First-principles data

We ran PET-OMAD-S (machine-learned potential) on a neutral C interstitial in TaW4MoN6 in P-6m2 (48-atom cell, from the pure elements) and found that its E_f is 2.41 eV.
We ran HSE06 on a neutral vacancy on the Au sublattice in AuGeAs2 in I-42d, No. 122 (pure-element reservoirs, 32-atom supercell) (remark: doubtful: it includes the strain energy of another functional's geometry) and found that its E_f is 1.27 eV.
We ran PET-OMat-S (machine-learned potential) on a neutral vacancy on the N sublattice (site 1 of 3) in Hf5TiN5 in C2/m, No. 12 (pure-element reservoirs, 33-atom supercell) and found that its E_f is 3.13 eV.
We ran SevenNet-l3i5 (machine-learned potential) on a neutral vacancy on the Ge sublattice in BeAcGeH in P3m1, No. 156 (pure-element reservoirs, 36-atom supercell) and found that its E_f is 1.89 eV.
When neutral Cs on the Rb site in ordered Cs0.5Rb0.5H in Cmmm, No. 65 (+1.2% biaxial (110) strain, 32-atom supercell, elemental reference states) is calculated with PBEsol, the E_f is -0.08 eV.
When a neutral vacancy on the Ta sublattice in TaWCr4 in F-43m, No. 216 (pure-element reservoirs, 24-atom supercell) is calculated with LDA (remark: doubtful: it includes the strain energy of another functional's geometry), the E_f is 4.33 eV.
We ran PET-MAD-S 1.6 (machine-learned potential) on neutral Pt on the Bi site in Pt5SiBi in P4/mmm, No. 123 (pure-element reservoirs, 28-atom supercell) and found that its E_f is 0.42 eV.
When neutral H in an interstitial position in ordered In0.875Ga0.125Sb in Pmm2, No. 25 (pure-element reservoirs, 32-atom supercell) is calculated with HSE06 (remark: doubtful: it includes the strain energy of another functional's geometry), the E_f is 1.36 eV.
We ran r²SCAN+SOC on a neutral vacancy on the Ag sublattice in Au5AgSb in P4/mmm, No. 123 (pure-element reservoirs, 28-atom supercell) (remark: doubtful: it includes the strain energy of another functional's geometry) and found that its E_f is 0.65 eV.
We ran PET-OMAD-S (machine-learned potential) on a neutral vacancy on the Zn sublattice (site 2 of 3) in Ba2AgZn4Ge3 in P-4m2, No. 115 (pure-element reservoirs, 40-atom supercell) and found that its E_f is 0.99 eV.
We ran vdW-DF-cx on neutral Pt on the S site in SnPt2S2Se4 in C2/m, No. 12 (pure-element reservoirs, 27-atom supercell) (remark: doubtful: it includes the strain energy of another functional's geometry) and found that its E_f is 2.10 eV.
When a neutral vacancy on the Hf sublattice (site 1 of 2) in Hf2ZrVSe8 in P2/m, No. 10 (pure-element reservoirs, 24-atom supercell) is calculated with PET-OMat-S (machine-learned potential) (remark: doubtful: it includes the strain energy of another functional's geometry), the E_f is 5.75 eV.
When a neutral vacancy on the P sublattice in GaBPAs in R3m, No. 160 (biaxial ε∥ = -1.2%, (0001) plane in the ordered lattice's basis, cell size 28 atoms, μi at pure-element values) is calculated with r2SCAN (remark: doubtful: it includes the strain energy of another functional's geometry), the E_f is 1.62 eV.
We ran r2SCAN on a neutral vacancy on the Al sublattice (site 1 of 3) in CaAl3Ge in P1, No. 1 (pure-element reservoirs, 25-atom supercell) (remark: doubtful: it includes the strain energy of another functional's geometry) and found that its E_f is 0.05 eV.
When neutral Zn on the Ge site (3-fold site) in CaZnGe in P31m, No. 157 (pure-element reservoirs, 27-atom supercell) is calculated with LDA (remark: doubtful: it includes the strain energy of another functional's geometry), the E_f is 1.30 eV.
We ran r2SCAN on a neutral Mg vacancy in MgZn2S2Se in Cm (36-atom cell, from the pure elements) and found that its E_f is 5.85 eV.